| formula | system | theory | Ru height above the topmost atoms of the clean surface [Å] | Ru offset from the lattice site [Å] | distance from the ruthenium atom to its nearest silicon neighbor [Å] | distance from the ruthenium atom to its nearest titanium neighbor [Å] | partial charge on Ru from Bader analysis [e] | maximum displacement of the host atoms [Å] |
|---|---|---|---|---|---|---|---|---|
| Ru in place of one Ti atom 0.4 Å below the Si/Ti-terminated TiSi(210) surface | axes b < c < a | rev-vdW-DF2 | -0.68 | 0.26 | 2.31 | 2.78 | -0.81 | 0.15 |